Crystal & Symmetry & System & Functional & Remark & Result & lab value \\
\hline
Al3GaN2P2 & P3m1 & - & r2SCAN+D3(BJ)-ATM & - & formation energy per atom -0.66 eV atom⁻¹ & - \\
Si2CGe & P3m1 & (11-20) facet, 8.7 Å film & PBE & - & mean NN distance 2.067 Å; film thickness measured between the outermost atomic centers 8.858 Å; shortest interatomic distance d_min 1.760 Å & - \\
tin platinum sulfide SnPt2S6 & C2/m & 2D form, 1 layer & r2SCAN+rVV10 & - & calculated minimum direct energy gap 2.112 eV & - \\
Ti3CN2 & Immm & - & PBEsol & - & mean density of states in a window of roughly ±0.4 eV centred on EF 0.335 states/eV per atom & - \\
α-Al2O3 & R-3c & (0001) surface, 4.3 Å film & PBEsol & - & surface energy γ 1.89 J/m^2 & Al2O3 (R-3c): mean surface energy = 1 J/m² (from equilibrium with liquid nickel, sessile drop) \\
gallium aluminum oxide GaAlO3 & R3c & - & SevenNet-l3i5+D3(BJ) (machine-learned potential) & - & formation energy per atom -2.50 eV atom⁻¹ & - \\
lithium manganese indium telluride LiMn2InTe4 & I-42m & - & r2SCAN & - & calculated largest gap near EF 1.705 eV; calculated E_LUMO − E_HOMO 1.705 eV & - \\
NaLiIn2Te4 & I422 & - & PBE & - & effective mass of electrons 0.21 m_e & - \\
tungsten molybdenum chromium nitride WMo2CrN4 & P-3m1 & - & LDA & - & unit cell dimension a 2.798 Å; c-axis length 10.96 Å & - \\
Al2BN3 & Cmc21 & - & PBEsol & - & ω_max(Γ) of the simulation cell 910.4 cm⁻¹; enthalpy of mixing ΔH_mix from the P63mc end members AlN and BN 151.5 meV atom⁻¹ & - \\
RhCo intermetallic & P-6m2 & (11-20) facet, 9.2 Å film & PET-OMat-S (machine-learned potential) & - & surface energy γ 2.36 J/m^2 & - \\
rutile-type CaBr2 & - & (001) facet, 8.8 Å film & HSE06 & - & electron affinity χ 2.05 eV & - \\
BiSbSeTe2 & C2/m & sheet, 2 layers & HSE06@PBE & - & calculated minimum direct energy gap 0.753 eV & - \\
InGaPSb & Pmm2 & P_{Sb}⁰, 32-atom cell, from the pure elements & r2SCAN & - & ΔEf -0.45 eV & - \\
antifluorite Mg2Sn & - & V_{Mg}⁰, 24-atom cell & PBEsol & - & mean density of states in a window of roughly ±0.4 eV centred on EF 0.249 states/eV per atom & - \\
Pb7S6Se & C2/m & - & PET-OMAD-S (machine-learned potential) & - & formation energy per atom -0.55 eV atom⁻¹ & - \\
GaAlP2 & I-42d & (110) surface, 7.7 Å film & PBEsol & - & mean NN distance 2.332 Å; film thickness measured between the outermost atomic centers 6.219 Å; shortest interatomic distance d_min 2.321 Å & - \\
zirconium tin sulfide ZrSnS4 & P2/m & - & r2SCAN+D3(BJ) & - & calculated VBM–CBM gap 0.27 eV & - \\
beta-Li2SO4 & - & - & HSE06@PBE & - & calculated VBM–CBM gap 8.13 eV & - \\
Bi3Se2S & P-3m1 & (11-20) surface, 9.0 Å film & PBEsol & - & mean NN distance 2.723 Å; film thickness measured between the outermost atomic centers 7.377 Å; shortest interatomic distance d_min 2.639 Å & - \\
Nb2V2CN3 & Cm & (010) surface, 7.6 Å film & revPBE & - & calculated VBM–CBM gap 0.00 eV & - \\
Ge3Si7 & P1 & H_{i}⁰, 30-atom cell, Ge-rich & PBE & - & ΔEf 1.48 eV & - \\
LuFe2B2C & Fmmm & - & SCAN & - & mean density of states in a window of roughly ±0.4 eV centred on EF 0.386 states/eV per atom; near-EF spin polarization -44.49 %; largest atomic spin magnetic moment 1.837 μB & - \\
WMoS2Se2 & P3m1 & I_{Se} (next to 3 Mo), 1 in 8 & PBE+D3(BJ) & - & unit cell dimension a 3.222 Å; c-axis length 12.55 Å; average nearest-neighbor distance at the 3-coordinate dopant site 2.778 Å; ΔV/V (per-atom volumes) 1.719 % & - \\
frohbergite (FeTe2) & - & (001) facet, 5.8 Å film & PBE & doubtful & surface energy γ 0.98 J/m^2 & - \\
TiAl2 intermetallic & Cmcm & (001) facet, 9.4 Å film & r2SCAN & - & E_vac − EF 4.25 eV & - \\
B20 RuGe & P213 & (001) surface, 9.8 Å film & rev-vdW-DF2 & - & surface energy γ 1.88 J/m^2 & - \\
Ni2GeSi & Pmm2 & (110) facet, 4.6 Å film & RPBE & - & mean density of states in a window of roughly ±0.2 eV centred on EF 0.405 states/eV per atom & - \\
indium gallium selenide In3GaSe4 & Pm & 2D form, 2 layers & optB88-vdW & - & cleaving energy 0.29 J/m^2 & - \\
ScTeI & - & 2D form & WC & doubtful & ionization potential 5.84 eV & - \\
MgI2O6 & P3 & neutral O vacancy (next to 1 I and 1 Mg), 27-atom cell, from the pure elements & MACE-MPA-0+D3(BJ) (machine-learned potential) & - & ΔEf 2.12 eV & - \\
Nb2W2Mo & I4/mmm & neutral Mo-on-Nb antisite, 25-atom cell, from the pure elements & r2SCAN & - & ΔEf 0.12 eV & - \\